First-principles data

reaction Hf(cyclo[CCHCHCHCH])(NH)* → Hf(cyclo[CCHCHCHCH])* + NH* on Hf/N-terminated HfN(100) by optB88-vdW//rev-vdW-DF2 (remark: this method puts whole depositions too far uphill) -> ΔE of reaction with adsorbates at infinite separation 1.99 eV
hydroxylated rutile SnO2(110) with 4.7 on-top OH and 4.7 bridging OH per square nanometre, reaction O-H* + O-SnMe3* → (O)2SnMe2* + CH4 (later ligand exchange; following O-H* + SnMe4 → O-SnMe3* + CH4; the grafted Sn is bonded to one O of the surface), 1.29 nm² cell by rev-vdW-DF2//r²SCAN+rVV10 (remark: not checked against measurements; sensitive to the slab's thickness) -> ΔE_rxn (separated products) -0.21 eV, reaction energy to the adsorbed products, before desorption -0.34 eV, E_des of the gaseous product 0.13 eV